the Pt3Ge (101)/tin dioxide (101) interface was studied in r2SCAN+rVV10, where its d_min (film–substrate) equals 1.84 Å and its interfacial dipole energy equals -0.98 eV.
Within r2SCAN+rVV10, the bismuth (0001)/KSmS2 (10-11) interface is found to have a d_min (film–substrate) of 3.16 Å and an interfacial dipole energy of 0.90 eV.
the monoclinic molybdenum dioxide (100)/magnesium germanide (110) interface was studied in r2SCAN+rVV10, where its d_min (film–substrate) equals 1.95 Å and its interfacial dipole energy equals 0.24 eV.
the SmRh (110)/aluminum arsenide (110) interface was studied in r2SCAN+rVV10, where its d_min (film–substrate) equals 2.38 Å and its interfacial dipole energy equals -0.95 eV.
Within r2SCAN+rVV10, the indium monotelluride (100)/barium magnesium fluoride (010) interface is found to have a d_min (film–substrate) of 2.84 Å and an interfacial dipole energy of 0.27 eV.
Fm-3m Pt(100) on P21/m HfSe3(001) was studied in r2SCAN+rVV10, where its d_min (film–substrate) equals 2.39 Å and its interfacial dipole energy equals 0.95 eV.
Within r2SCAN+rVV10, Pm-3m PdCu3(100) on Fd-3m Y2Ti2O7(100) is found to have a d_min (film–substrate) of 1.93 Å and an interfacial dipole energy of 0.70 eV.
Pnma CoB(110) on P-1 Ca2V2O7(001) was studied in r2SCAN+rVV10, where its d_min (film–substrate) equals 1.38 Å and its interfacial dipole energy equals -0.17 eV.
Within r2SCAN+rVV10, Fm-3m YSb(100) on Pnma GeSe(100) is found to have a d_min (film–substrate) of 2.83 Å and an interfacial dipole energy of -0.34 eV.
the hafnium monosilicide (001)/yttrium tantalate (010) interface was studied in r2SCAN+rVV10, where its d_min (film–substrate) equals 2.11 Å and its interfacial dipole energy equals 0.42 eV.
Within r2SCAN+rVV10, the yttrium diboride (10-11)/silver oxide (110) interface is found to have a d_min (film–substrate) of 1.38 Å and an interfacial dipole energy of -1.22 eV.
Within r2SCAN+rVV10, I4/mmm La2BiO2(103) on P42/mnm MgF2(100) is found to have a d_min (film–substrate) of 2.06 Å and an interfacial dipole energy of -1.07 eV.
I4/mmm Pt2Si(112) on F-43m ZnSe(110) was studied in r2SCAN+rVV10, where its d_min (film–substrate) equals 2.52 Å and its interfacial dipole energy equals 0.52 eV.
Within r2SCAN+rVV10, the tungsten mononitride (10-10)/Ba3TiS5 (001) interface is found to have a d_min (film–substrate) of 2.21 Å and an interfacial dipole energy of 2.56 eV.
Within r2SCAN+rVV10, the iridium (100)/barium orthoplumbate (001) interface is found to have a d_min (film–substrate) of 2.04 Å and an interfacial dipole energy of 3.53 eV.
Pm-3m Ni3Si(111) on P63/mmc MoTe2(0001) was studied in r2SCAN+rVV10, where its d_min (film–substrate) equals 2.53 Å and its interfacial dipole energy equals 1.04 eV.
the Mo3Te4 (01-12)/trigonal lanthanum oxide (0001) interface was studied in r2SCAN+rVV10, where its d_min (film–substrate) equals 1.96 Å and its interfacial dipole energy equals 0.88 eV.
the hafnium disilicide (010)/cubic boron nitride (100) interface was studied in r2SCAN+rVV10, where its d_min (film–substrate) equals 2.00 Å and its interfacial dipole energy equals -0.96 eV.
Within r2SCAN+rVV10, the HfW2 (100)/indium phosphate (011) interface is found to have a d_min (film–substrate) of 2.04 Å and an interfacial dipole energy of -1.39 eV.
the hexagonal carbon (0001)/hafnium disulfide (0001) interface was studied in r2SCAN+rVV10, where its d_min (film–substrate) equals 3.38 Å and its interfacial dipole energy equals -1.08 eV.
Within r2SCAN+rVV10, the SrAg5 (11-21)/lutetium oxide (100) interface is found to have a d_min (film–substrate) of 2.31 Å and an interfacial dipole energy of 1.42 eV.
Within r2SCAN+rVV10, the gold (110)/CaGa2As2 (11-20) interface is found to have a d_min (film–substrate) of 2.49 Å and an interfacial dipole energy of 1.38 eV.
Within r2SCAN+rVV10, the silver subfluoride (01-11)/cesium azide (112) interface is found to have a d_min (film–substrate) of 2.34 Å and an interfacial dipole energy of 1.63 eV.
Within r2SCAN+rVV10, the thallium (10-10)/copper tungsten sulfide (001) interface is found to have a d_min (film–substrate) of 3.01 Å and an interfacial dipole energy of -0.77 eV.